compound & symmetry & case & method & remark & result \\
\hline
the reaction CH2OH* → CH2* + OH* on Si-terminated tetragonal MoSi2(112) & - & - & harmonic transition-state theory on rev-vdW-DF2 & this method missed its lab check on barriers & log10 of the forward rate constant in s⁻¹ at 200 °C 3.2; log10 of the forward rate constant in s⁻¹ at 300 °C 4.8; log10 of the forward rate constant in s⁻¹ at 400 °C 5.9; log10(k$_{rev}$/s⁻¹) at 300 °C, per site at unit coverages -7.3 \\
amorphous Si$_3$N$_4$ surface with 4.3 NH$_2$ nm⁻² and 4.3 NH nm⁻² & - & reaction [C4H8O]* + Mo(PhEt)2 → [C4H8O]Mo(PhEt)* + PhEt (Mo(PhEt)2 = bis(ethylbenzene)molybdenum) at a full inhibitor layer of butanal (bound by butanal → C4H8O*; 0.9 per nm²), 1.16 nm² cell, gas at 10 Pa & transition-state theory on HSE06-D3(BJ)//r2SCAN+rVV10 & not checked against measurements; crowded by its periodic images; from a constrained structure, not a true saddle; its edge-sharing tetrahedra may be unusually reactive; one patch of a glass that a learned potential made; the slab has a lower form; with estimated vibrations & log10(r$_{net}$ / s⁻¹) per site at 150 °C, competing reactions neglected -17.8; log10(r$_{net}$ / s⁻¹) per site at 250 °C, competing reactions neglected -14.9; log10(r$_{net}$ / s⁻¹) per site at 350 °C, competing reactions neglected -13.0 \\
a single Ru adatom on Mo(211) & - & - & RPBE & the same calculation in r2SCAN+rVV10 missed its lab check on metal adatoms & E$_{ad}$, free-atom reference (negative for exothermic adsorption) -5.790 eV \\
gas-phase reaction SiMe3(NEt2) + HF → SiMe3F + HNEt2 & - & - & ωB97M-V//PBE0-D3(BJ) & not checked against measurements & reaction enthalpy at 298 K -98.6 kJ mol⁻¹; reaction Gibbs free energy at 298 K and 1 bar -107 kJ mol⁻¹; reaction Gibbs free energy at 500 K and 1 bar -113 kJ mol⁻¹; reaction Gibbs free energy at 700 K and 1 bar -120 kJ mol⁻¹ \\
diamond (C) & - & substitutional Ag & HSE06 & - & nearest-neighbor Ag-C distance (charge state -1) 1.87 Å; displacement of Ag from the lattice site in charge state -1 0.08 Å; nearest-neighbor Ag-C distance (charge state -2) 1.89 Å; displacement of Ag from the lattice site in charge state -2 0.05 Å \\
gas-phase dissociative ionization e⁻ + SiMe3Br → SiMe3⁺ + Br + 2 e⁻ & - & - & CCSD(T)//ωB97X-D3(BJ) & not checked against measurements & 0 K thermochemical limit for the reaction 10.56 eV \\
dimer-to-monomer reaction (CuI)2 → CuI + CuI in the vapor phase & - & - & CCSD(T)//ωB97X-D3(BJ) & not checked against measurements & energy required to break the bond at T = 0 K 2.52 eV \\
the gas-phase ion-pair formation e⁻ + SiHBr2I → SiBr2I⁺ + H⁻ + e⁻ & - & - & ωB97M-V//ωB97X-D3(BJ) & not checked against measurements & 0 K thermochemical limit for the reaction 10.34 eV \\
H at an interstitial site in low-density amorphous InGaZnO$_4$, ρ = 4.75 g cm⁻³ & - & 168-atom sample no. 8, Fermi level at the conduction band minimum, against ½H2 & HISS & a learned potential made the glass; not checked against measurements & lowest defect formation energy over all sites, charge state +1 -1.01 eV; defect formation energy at the lowest-energy site (q = -1, only the hydride counted for q = -1) -0.06 eV \\
gaseous i-C4H10 & - & name: isobutane & r2SCAN-D4//ωB97X-D3(BJ) & this method's mean absolute error is over its lab check's limit & vertical IE 10.92 eV \\
gas-phase dipolar dissociation e⁻ + Mo(CF$_3$)Cl$_5$ → MoCl$_5$⁻ + CF$_3$⁺ + e⁻ & - & - & r2SCAN-D4//ωB97X-D3(BJ) & not checked against measurements & 0 K thermochemical limit for the reaction 5.75 eV \\
polar o-phase (Pca21) Hf$_{0.5}$Zr$_{0.5}$O$_2$ (001) layer between two grounded Si-terminated CoSi$_2$ (001) contacts & - & 10 cation planes thick, ordered alloy, fluorite-type CoSi2 strained to fit the film, abrupt single-domain model, polarization counted from cubic fluorite & r2SCAN+rVV10 & not checked against measurements; the electrode is strained by up to 5.1% & P$_⊥$ (E = 0, mid-film structure, vs. cubic fluorite) 55.0 μC cm⁻²; electric displacement at the centre of the film 54.9 μC cm⁻²; mid-film ε$_⊥$ (vs. bulk clamped to the film's in-plane lattice) 0.0 % \\
reaction Ru(EtCp)* → Ru* + (EtCp)* on Ru(10-11) & - & - & harmonic transition-state theory on RPBE//rev-vdW-DF2 & an earlier saddle may be higher; only an estimate, as no saddle converged & log10 of the forward rate constant in s⁻¹ at 200 °C -1.4; log10 of the forward rate constant in s⁻¹ at 300 °C 1.1; log10 of the forward rate constant in s⁻¹ at 400 °C 2.8; log10(k$_{rev}$/s⁻¹) at 300 °C, per site at unit coverages 6.5 \\
electron-attachment-induced CF$_3$ loss from gas-phase Se(CF$_3$)$_2$ giving Se(CF$_3$)⁻ & - & - & B2GP-PLYP-D3(BJ)//ωB97X-D3(BJ) & not checked against measurements & 0 K thermochemical limit for the reaction -0.32 eV \\
amorphous multicomponent oxide with In, Ga and Zn cations in a mole ratio of 1:1:2 & - & O atom (bonded to 1 In, 1 Ga and 2 Zn at 1.90 to 2.48 Å), defect-free, quenched sample 5 & r2SCAN with semicore states & such values missed their lab check; a learned potential made the glass & ¹⁷O quadrupole coupling constant (C_Q) 2.94 MHz \\
N-adsorbed freestanding monolayer WS$_2$ & - & coverage 0.72 per nm², reacted: NS (with S from the surface, on W) & rev-vdW-DF2//r2SCAN+rVV10 & not checked against measurements; other products may be lower & ΔE$_{ads}$, reactive, from the gas phase (exothermic < 0) -3.13 eV \\
amorphous multicomponent oxide with In, Ga and Zn cations in a mole ratio of 2:1:1 & - & O atom (neighbours Ga at 1.85 Å (which has 3 O), Ga at 1.87 Å (4 O), In at 2.45 Å (5 O); 2.32 Å from the defect) at an O vacancy holding one H (charge 0; as H on metal; the missing O was bonded to 3 In and 1 Ga; nearest metals In at 1.8 Å, In at 2.4 Å, Ga at 2.5 Å, In at 3.5 Å and In at 3.6 Å) & LAK on r2SCAN geometries & not checked against measurements; a learned potential made the glass; this form is never the stable one in HSE06 & isotropic hyperfine interaction constant of the ¹⁷O nucleus -37.2 MHz; oxygen-17 principal hyperfine parameter A of smallest magnitude -22.7 MHz; intermediate-magnitude principal value of the ¹⁷O hyperfine tensor -23.4 MHz; ¹⁷O HFC tensor principal value of greatest magnitude -65.6 MHz \\
beta-Ga$_2$O$_3$ & C2/m & C–vacancy complex (C$_{\mathrm{O}}$–V$_{\mathrm{O}}$), charge +2, at a 3-fold site of O and a 4-fold site of O, C1 symmetry, local vibrational mode: the only one & PBEsol at r2SCAN's lattice & its lab check passed, but had no case like this; the structure may be metastable in r2SCAN; may lie within the host's longitudinal optical band & harmonic frequency 802 cm⁻¹ \\
a Si dangling bond (backed by one Ge, one O and one Si) near the interface of HfO2/SiO2 on Si0.75Ge0.25(001) strained to Si & - & 0.6 Å into the Si0.75Ge0.25 from interface 1, the upper (001) face of Si0.75Ge0.25 against SiO2, total charge 0, reaction: among the atoms of Si-Cl + H2O, a step that breaks Si-Cl and O-H and forms Si-O, Hf-Cl and O-H & r²SCAN & one path at one site in one model; a more direct path may be much lower; not checked against measurements & activation barrier in the forward direction 1.97 eV; backward barrier 4.00 eV \\
silanol-terminated SiO$_2$ (α-cristobalite, (101) face) with 4.9 single ≡Si–OH sites per nm² & - & Si atom (in SiH3; bonded to 3 H, and to O of the surface) of the adsorbed product of the step O-H* + Si2H6 → O-SiH3* + SiH4, coverage 0.61 per nm² & PBEsol ΔSCF on r2SCAN+rVV10 geometries & not checked against measurements; the product may have lower forms & Si 2p3/2 binding energy shift relative to Si bonded to 3 H and Si in gas-phase Si$_2$H$_6$ 0.68 eV \\
S substituting for W at the (112)[1-10] symmetric tilt grain boundary in C11b WSi2 & - & substituting on the most compressed W site, one solute atom per 0.82 nm² & r²SCAN & not checked against measurements & impurity segregation energy with respect to a substitutional lattice site in bulk WSi$_2$ (negative if bound) -1.06 eV \\
F interstitial in amorphous In-Ga-O (In:Ga = 2:1) & - & at a site where it rests at charge -1 as a fluoride ion, with F bonded to Ga at 1.98 Å, In at 2.30 Å, Fermi level at the conduction band minimum, against ½F2 & HISS & a learned potential made the glass; not checked against measurements; one site in one model & energy required to form the defect in charge state -1 -3.73 eV \\
Cl on the Co site at the coincidence interface between B20 CoSi(001) and N-terminated TiN(111) & - & substituting on the most compressed Co site, one solute atom per 1.15 nm², matched at 6:15 surface cells, rotated by 0°, TiN strained by 1.5% and -2.4% & r²SCAN & not checked against measurements; an idealized interface, with no sites tried inside the TiN; may not be fully relaxed; the host has moments that may be an artifact; the interface was relaxed in a higher electronic state; the solute relaxes over 1 Å off that site & impurity segregation energy with respect to a substitutional lattice site in bulk CoSi (negative if bound) -4.38 eV \\
bare Mo(110) versus hydroxylated monoclinic ZrO$_2$($\bar{1}$11), with 4.5 bridging OH per nm² & - & initial uptake of MoCl5 after the inhibitor acetylacetone (enol) (100 Pa; a full layer wherever it stays), precursor at 10 Pa & transition-state theory on rev-vdW-DF2//r2SCAN+rVV10 (no better than guessing on published processes) & this method missed its lab check on sticking probabilities; first steps on ideal surfaces, not a film's selectivity; the limits are for a further step that takes 1 s or no time; this approach missed its lab check on selectivity; uptake on Mo(110) is rough; uptake on ZrO2 may be too high & log10 uptake-rate ratio, Mo(110) over ZrO$_2$, at 250 °C (lower bound) 3.9; log10 uptake-rate ratio, Mo(110) over ZrO$_2$, at 400 °C (lower bound) 0.0; log10 uptake-rate ratio, Mo(110) over ZrO$_2$, at 550 °C (lower bound) -2.6; upper estimate of log10 of the uptake rate on Mo(110) relative to ZrO$_2$ at 250 °C 19.9; upper estimate of log10 of the uptake rate on Mo(110) relative to ZrO$_2$ at 400 °C 12.7; upper estimate of log10 of the uptake rate on Mo(110) relative to ZrO$_2$ at 550 °C 10.3 \\